Calculated properties

[ωB97M-V//r²SCAN+rVV10] Ge(100) 2×1 with each dimer SH-capped on one atom and H-capped on the other, the SH-capped atoms all on the same side of the row, etch step (*Ge)2(*GeH)Ge(SH) + HF(g) → (*Ge)(*GeH)GeF(SH) + *GeH (HF breaking the Ge-Ge back bond), one Ge atom whose starting neighbours are S at 2.26, Ge at 2.45, Ge at 2.46 and Ge at 2.50 Å, A = 1.28 nm² (remark: r2SCAN+rVV10 missed its lab check on barriers; a lower path may exist): activation barrier (from the adsorbed state) = 2.14 eV, transition-state energy (relative to the separated reactants) = 1.68 eV, reverse barrier = 1.23 eV
[harmonic transition-state theory on rev-vdW-DF2] SiH2Cl2(ads) → SiHCl2(ads) + H(ads) on Mo3Si(110) (Si termination, Cl precoverage 8.9 nm⁻²), A = 1.35 nm² (remark: this method missed its lab check on clean surfaces' barriers; the barrier may be too low, as DFT didn't follow the whole path): log10 of the reaction probability per collision from the gas (300 °C, if the layer doesn't block it) = -19.4
[DFT-r2SCAN] Bi substituting for Nb in amorphous Ni60Nb40, mean across local environments, one per site (remark: a learned potential made the glass): Bader charge of Bi = -0.22 e, Bader volume of Bi = 21.3 Å³, magnetic moment of Bi = 0 μB, distance from Bi to its nearest atom = 2.67 Å
[HISS + one-dimensional multiphonon theory with HSE06 coupling] 4H-silicon carbide, (B_C–Mg_Si) defect complex, on the hexagonal C and hexagonal Si sites, magnetic moment 0 μB in the +3 charge state and 1 μB in the +2 state, metastable configuration at charge +2 (remark: it has rearranged away from the named sites; the same atoms are lower as another defect; one charge is never the lowest (negative U); from an extrapolated curve; other routes probably dominate; such values missed their lab check badly, and real capture can be far faster): direct multiphonon capture cross-section at 300 K (electron capture at charge +3) = 1.7e-21 cm²